When Bi substituting for Te (Bi_Te) in Mg3Ag2Te4 [P-43m, No. 215] (1 out of 16) is calculated with PBE+D3, the theoretical widest gap near the Fermi level is 0.800 eV and the theoretical gap between filled and empty levels is 0.000 eV.

We ran DFT-LDA on Ga4NP3 [P-4m2, No. 115] and found that its theoretical widest gap near the Fermi level is 0.505 eV and its theoretical gap between filled and empty levels is 0.505 eV.